[PBE] beta-TaNO [P21/c], (001) surface, 7.7 Å film: E_surf = 1.53 J/m2
[r²SCAN] BaNiS2(100) [#129], 4.3 Å thick film (remark: doubtful: it includes the strain energy of another functional's geometry): E_surf = 0.64 J/m2
[MACE-MPA-0 (machine-learned potential)] wurtzite InP(11-20) [#186], 6.3 Å thick film: E_surf = 0.52 J/m2; vs observed: InP (F-43m): surface energy 0.86 J/m² ((110) face, fracture surface energy)
[PET-OMat-S (machine-learned potential)] half-Heusler NiMnSb [F-43m], (110) surface, 8.2 Å film: E_surf = 1.20 J/m2
[PBE] marcasite-type RuTe2 [Pnnm], (010) surface, 12.8 Å film (remark: doubtful: it includes the strain energy of another functional's geometry): E_surf = 0.94 J/m2
[PBEsol] Ru2IrCo [I4/mmm], (100) surface, 7.4 Å film (remark: doubtful: it includes the strain energy of another functional's geometry): E_surf = 3.28 J/m2
[PBEsol] Li2AgIn(110) [#216], 11.5 Å thick film: E_surf = 0.88 J/m2
[PBEsol] In2GaP2Sb(11-20) [#156], 4.3 Å thick film (remark: doubtful: it includes the strain energy of another functional's geometry): E_surf = 0.44 J/m2
[PBEsol] WMo3N2(100) [#44], 4.2 Å thick film (remark: doubtful: it includes the strain energy of another functional's geometry): E_surf = 2.35 J/m2
[MACE-MPA-0 (machine-learned potential)] CePd2Ga2 [P4/nmm], (100) surface, 8.4 Å film: E_surf = 1.02 J/m2
[PET-MAD-S 1.6 (machine-learned potential)] In6Al(100) [#12], 11.7 Å thick film: E_surf = 0.35 J/m2
[CHGNet 0.3.0 (machine-learned potential)] Co [Fm-3m], (001) surface, 8.7 Å film: E_surf = 1.61 J/m2; vs observed: Co (Fm-3m): mean surface energy 2.282 J/m² (high temperature, near melting point)